| crystal | case | method | remark | Ga 1s binding energy shift without final-state effects, relative to the Ga average in the defect-free film [eV] | Ga 1s BE shift (initial state only, same atom, defective minus pristine) [eV] |
|---|---|---|---|---|---|
| amorphous InGaZnO4 of low density (5.24 g/cm³) | Ga atom (bonded to 5 O; 2.04 Å from the defect) at an O vacancy holding one H (charge +1; as H on metal; the missing O was bonded to 2 In and 1 Ga; nearest metals In at 2.0 Å, Ga at 2.0 Å, In at 2.1 Å, Ga at 3.0 Å and In at 3.5 Å) | DFT (r2SCAN) | not checked against measurements; a learned potential made the glass; without the cell's charged background, about 0.2 eV higher per unit of positive charge; with the core hole its sign may differ | 0.51 | -0.08 |